Simulation summary

Q: What does HISS give for a Si dangling bond (backed by three Si) with Al in place of the Si near the interface of SiO2 on Si0.75Ge0.25(001) strained to Si (0.8 Å from interface 2 on the Si<sub>0.75</sub>Ge<sub>0.25</sub> side) (remark: one site in one model; shallow levels aren't counted)?
A: The sole stable charge state within the Si<sub>0.75</sub>Ge<sub>0.25</sub> band gap is 0.00 e.

Task: estimate the TASK result for B on Si's site with added H near the interface of pseudomorphic Si0.75Ge0.25 on Si(001) (0.7 Å from interface 1 on the Si<sub>0.75</sub>Ge<sub>0.25</sub> side) (remark: one site in one model; shallow levels aren't counted).
Answer: sole stable charge state within the Si<sub>0.75</sub>Ge<sub>0.25</sub> band gap 0.00 e